compound & symmetry & system & method & formation energy [eV] \\
\hline
W2Mo3S4Se6 & Cm, No. 8 & neutral Se-on-W antisite defect (next to 2 S and 4 Se), relative to the pure elements, supercell of 30 atoms & r²SCAN+D3(BJ) & 5.33 \\
In5N2As2Sb & Cm & neutral N vacancy (site 1 of 2), 30-atom cell, from the pure elements & PBEsol & 0.54 \\